Simulation summary

Task: estimate the SOGGA11 result for a neutral cobalt antisite on the gallium site in Co1 Ga1 V2 (space group P4/mmm) (32-site supercell, all Δμ = 0 relative to the elemental phases).
Answer: formation energy 0.21 eV

Task: estimate the HSE03 result for Mo1 N2 Zr1 (space group R-3).
Answer: density of states within about 0.4 eV of the Fermi energy 0.252 states/eV per atom

Q: What does HLE17 give for the (010) surface of KCO2H (space group Cmcm) (10.2 Å film)?
A: The ionisation energy is 7.93 eV.

Task: estimate the HSE result for a neutral rubidium vacancy (site 3 of 3) in Bi1 F6 Rb3 (space group R3) (30 atoms per supercell).
Answer: calculated largest gap near E<sub>F</sub> 4.516 eV, calculated ε(lowest unoccupied) − ε(highest occupied) 1.569 eV, net μ<sub>spin</sub> per cell 1 μ_B and largest atomic spin magnetic moment 0.193 μ_B